Computed values

According to RPBE//rev-vdW-DF2, atomic hydrogen on Ru(0001) at a preadsorbed hfac coverage of 1.3 nm⁻² (1.59 nm² cell, hfac: hexafluoroacetylacetonate) (remark: the same calculation in rev-vdW-DF2 missed its lab check on clean surfaces) has a formation energy relative to H₂(g) of -0.46 eV. At the RPBE//rev-vdW-DF2 level, Hf(HCl)(NH2)CpCl adsorbed on Hf/N-terminated HfN(100) (remark: the same calculation in rev-vdW-DF2 missed its lab check; some starts fell apart, so it may be short-lived) shows a formation energy relative to Hf(s), CH₄(g), HCl(g), NH₃(g) and H₂(g) of 3.53 eV. According to optB88-vdW//rev-vdW-DF2, SiH₃SiH₂SiH₂ adsorbed at 2.9 CH₂CHCH₂ nm⁻² precoverage on the Ni-terminated δ-Ni₂Si(100) surface (axes b<a<c) (in-plane cell area 1.05 nm²) (remark: the same calculation in rev-vdW-DF2 missed its lab check on clean surfaces; the layer rearranges into a higher form than its reference, and a lower one may exist; an adsorbate has partly split) has a formation energy ΔEf with respect to gaseous SiH₄ and H₂ of -1.52 eV and a shift in adsorption energy vs. the clean surface (positive if weaker) of 1.76 eV. At the hybrid DFT (HSE06) level, interstitial O near the a-La₂O₃/a-SiO₂ interface (2.0 Å into the amorphous SiO2 from interface 1, bonded to 1 La + 1 O + 1 Si at charge 0, bonded to 2 Si at charge -2, Fermi level at the VBM of amorphous La2O3, against O2 molecules) (remark: one site in one model; includes a wider rearrangement of the stack; not checked against measurements) shows a ΔEf, charge state -2 of 3.23 eV.